formula; functional; remark; result
the reaction Ti(HN(CH3)2)(N(CH3)2)2Cp(NH)* → Ti(N(CH3)2)2Cp(NH)* + HN(CH3)2* on N/Ti-terminated TiN(100); rev-vdW-DF2; the barrier may be far too high, as the path may not begin at the reactant's lowest pose; "transition-state Ti–N bond length for the bond being broken 2.50 Å; imaginary frequency of the transition state (magnitude, rigid slab) 76 1/cm; net charge on the adsorbate at the saddle point (Bader partitioning) -0.69 e; zero-point energy contribution to the forward activation barrier -0.03 eV"
reaction Ti(CH3NCH2)* → Ti* + CH3NCH2* on Al-terminated γ-TiAl(110); rev-vdW-DF2; "the surface itself rearranges; a much lower path may exist"; "transition-state Ti–N bond length for the bond being broken 2.95 Å; imaginary frequency of the transition state (magnitude, rigid slab) 119 1/cm; zero-point energy contribution to the forward activation barrier -0.03 eV"
reaction Ti(N(CH3)2)* → Ti* + N(CH3)2* on Si-terminated C54-TiSi2(111); rev-vdW-DF2; "the saddle has no imaginary mode on a rigid slab; the surface itself rearranges"; "transition-state Ti–N bond length for the bond being broken 4.14 Å; net charge on the adsorbate at the saddle point (Bader partitioning) 0.23 e; zero-point energy contribution to the forward activation barrier 0.01 eV"